Computed values

Formula; Space group; System; Theory; Strain along the (001) plane normal [%]
FePt6Ni; #123; -1% biaxial strain in the (001) plane; GGA-PBEsol; 1.140